At the r2SCAN level, La3MnN5 [I4/mcm] shows a site magnetic moment (max.) of 0.83 μ_B, a spontaneous magnetization of 0.09 T, a magnitude of the spin polarization at the Fermi level of 100 % and an E(lowest non-FM order) − E(FM) of 25 meV per magnetic atom.